{"formula": "trigonal HfNb2Ru3N6", "sg": "P312", "xc": "HSE06 hybrid DFT", "volume [Å³ per atom]": 10.2}